DFT results

With BEEF-vdW, we obtain for hafnium palladium telluride (HfPd₂Te₆) (R3̄, No. 148) an E_form of -0.35 eV/atom. Calculations on yttrium aluminum oxide (YAlO₃) (R32, No. 155) with DFT (PBEsol) yield a conduction-band effective mass of 0.48 m₀.